DFT results

Ba2GaNpO6 (Fm-3m, No. 225) by r2SCAN => closest Ga–O contact distance 2.02 Å, closest Np–O contact distance 2.14 Å, closest Ba–O contact distance 2.94 Å
Lu4B3C4 (P-1, No. 2) by r2SCAN => closest B–C contact distance 1.46 Å, closest Lu–C contact distance 2.20 Å